Computed values

According to PBEsol, ordered Ga<sub>1.5</sub>Al<sub>0.5</sub>NP (space group Cmm2, No. 35) (+2.4% biaxial strain in the (001) plane) has an energy relative to the unstrained cell of 9.156 meV/atom and a mean in-plane stress, positive in tension of 3.975 GPa.
According to PET-OMat-S (machine-learned potential), MgEu (space group Pm-3m) (-1% uniaxial strain along [001]) has an energy relative to the unstrained cell of 0.146 meV/atom and a uniaxial stress, positive in tension of -0.152 GPa.
According to SevenNet-0 (machine-learned potential), ScIn4GaN6 (space group P3m1) (+1% biaxial strain in the (0001) plane) has an energy relative to the unstrained cell of 1.918 meV/atom and a mean in-plane stress, positive in tension of 1.999 GPa.
At the rigid-ion Morse (force field) level, Sn3GeO8 (space group Immm) (+0.5% biaxial strain in the (100) plane) shows an energy relative to the unstrained cell of 0.749 meV/atom and a mean in-plane stress, positive in tension of 2.115 GPa.
According to PET-OMAD-S (machine-learned potential), HfZrCN (space group R3m, No. 160) (+1% biaxial strain in the (0001) plane) has an energy relative to the unstrained cell of 3.322 meV/atom and a mean in-plane stress, positive in tension of 4.389 GPa.
According to SevenNet-l3i5 (machine-learned potential), CdZnSnGeO6 (space group R3) (+5.4% shear strain between [0001] and [1-100]) has an energy relative to the unstrained cell of 2.286 meV/atom and a shear stress of 1.145 GPa.
At the PBE level, ordered SnGe<sub>0.5</sub>Si<sub>1.5</sub>N<sub>4</sub> (space group Pm, No. 6) (-2.4% uniaxial strain along [001]) shows an energy relative to the unstrained cell of 3.268 meV/atom and a uniaxial stress, positive in tension of -3.256 GPa.
At the PBE level, Pt<sub>3</sub>NiSi<sub>4</sub> (space group Pmc2<sub>1</sub>, No. 26) (-1.5% biaxial strain in the (001) plane) (remark: doubtful) shows an energy relative to the unstrained cell of 5.721 meV/atom.